Ag3SbTe4 [Pmn21] by r²SCAN+rVV10 => mean phonon frequency 96 cm-1, Debye temperature of the mean phonon frequency 184 K, widest phonon gap 23 cm-1, zero point energy 17.9 meV/atom, isochoric specific heat at 298 K 0.204 J/(g K)
cubic BaSrMgWO6 [F-43m, no. 216] by DFT-r2SCAN => mean phonon frequency (Ba) 121 cm-1, mean phonon frequency (Sr) 101 cm-1, mean phonon frequency (Mg) 328 cm-1, mean phonon frequency (W) 197 cm-1, mean phonon frequency (O) 416 cm-1
monoclinic Sr4AsPBr2 [P2/m, no. 10] by r²SCAN+rVV10 => mean phonon frequency (Sr) 113 cm-1, mean phonon frequency (As) 141 cm-1, mean phonon frequency (P) 221 cm-1, mean phonon frequency (Br) 78 cm-1
hexagonal barium copper antimonide BaCuSb [P63/mmc, no. 194] by r²SCAN+rVV10 => mean phonon frequency 105 cm-1, Debye temperature of the mean phonon frequency 202 K, widest phonon gap 0 cm-1, zero point energy 19.6 meV/atom, isochoric specific heat at 298 K 0.226 J/(g K)
δ′-Ti2N by DFT-r2SCAN => mean phonon frequency (Ti) 263 cm-1, mean phonon frequency (N) 563 cm-1
monoclinic B2S3 [P21/c, no. 14] by r²SCAN+rVV10 => mean phonon frequency (B) 647 cm-1, mean phonon frequency (S) 280 cm-1
stannite Cu2ZnSiTe4 [I-42m, no. 121] by r²SCAN+rVV10 => mean phonon frequency (Cu) 135 cm-1, mean phonon frequency (Zn) 134 cm-1, mean phonon frequency (Si) 309 cm-1, mean phonon frequency (Te) 120 cm-1
monoclinic Sn3GeO5 [P21, no. 4] by DFT-r2SCAN => mean phonon frequency (Sn) 121 cm-1, mean phonon frequency (Ge) 287 cm-1, mean phonon frequency (O) 400 cm-1
monoclinic Rb2PoSe4 [C2/m, no. 12] by r²SCAN+rVV10 => mean phonon frequency (Rb) 74 cm-1, mean phonon frequency (Po) 75 cm-1, mean phonon frequency (Se) 122 cm-1
ZnV2S4 [Ima2] by DFT-r2SCAN => mean phonon frequency (Zn) 152 cm-1, mean phonon frequency (V) 221 cm-1, mean phonon frequency (S) 270 cm-1
monoclinic silver copper manganese oxide Ag2CuMnO4 [P2/m, no. 10] by r²SCAN+U => mean phonon frequency (Ag) 120 cm-1, mean phonon frequency (Cu) 208 cm-1, mean phonon frequency (Mn) 328 cm-1, mean phonon frequency (O) 452 cm-1
BiNiTaO6 [P42nm] by r²SCAN+U => mean phonon frequency (Bi) 157 cm-1, mean phonon frequency (Ni) 212 cm-1, mean phonon frequency (Ta) 161 cm-1, mean phonon frequency (O) 432 cm-1
monoclinic copper tin arsenide CuSn2As3 [Cc, no. 9] by r²SCAN+rVV10 => mean phonon frequency 152 cm-1, Debye temperature of the mean phonon frequency 292 K, widest phonon gap 0 cm-1, zero point energy 28.3 meV/atom, isochoric specific heat at 298 K 0.270 J/(g K)
hexagonal Zr-In-Pb compound Zr5InPb3 [P63/mcm, no. 193] by DFT-r2SCAN => mean phonon frequency (Zr) 146 cm-1, mean phonon frequency (In) 141 cm-1, mean phonon frequency (Pb) 94 cm-1
orthorhombic barium strontium copper oxide BaSrCu2O4 [Amm2, no. 38] by DFT-r2SCAN => mean phonon frequency (Ba) 118 cm-1, mean phonon frequency (Sr) 125 cm-1, mean phonon frequency (Cu) 220 cm-1, mean phonon frequency (O) 355 cm-1
tetragonal gold indium selenide AuInSe2 [P42/m, no. 84] by r²SCAN+rVV10 => mean phonon frequency (Au) 72 cm-1, mean phonon frequency (In) 115 cm-1, mean phonon frequency (Se) 152 cm-1
monoclinic ZnP2S6 [C2/c, no. 15] by DFT-r2SCAN => mean phonon frequency (Zn) 130 cm-1, mean phonon frequency (P) 391 cm-1, mean phonon frequency (S) 247 cm-1
monoclinic Zn2TeS [Cm, no. 8] by DFT-r2SCAN => mean phonon frequency (Zn) 142 cm-1, mean phonon frequency (Te) 122 cm-1, mean phonon frequency (S) 254 cm-1
tsumgallite (GaO(OH)) by DFT-r2SCAN => mean phonon frequency (Ga) 235 cm-1, mean phonon frequency (O) 487 cm-1, mean phonon frequency (H) 1669 cm-1
thiospinel CuRh2S4 by DFT-r2SCAN => mean phonon frequency (Cu) 143 cm-1, mean phonon frequency (Rh) 168 cm-1, mean phonon frequency (S) 292 cm-1
CaRh2 [Fd-3m] by DFT-r2SCAN => mean phonon frequency (Ca) 186 cm-1, mean phonon frequency (Rh) 129 cm-1
tetragonal barium iridium oxide Ba2IrO4 [I41/acd, no. 142] by DFT-r2SCAN => mean phonon frequency 252 cm-1, Debye temperature of the mean phonon frequency 484 K, widest phonon gap 53 cm-1, zero point energy 46.9 meV/atom, isochoric specific heat at 298 K 0.283 J/(g K)
Sc3RhO6 [R-3] by DFT-r2SCAN => mean phonon frequency (Sc) 286 cm-1, mean phonon frequency (Rh) 250 cm-1, mean phonon frequency (O) 448 cm-1
Hf2SnC MAX phase [P63/mmc] by DFT-r2SCAN => mean phonon frequency (Hf) 142 cm-1, mean phonon frequency (Sn) 119 cm-1, mean phonon frequency (C) 562 cm-1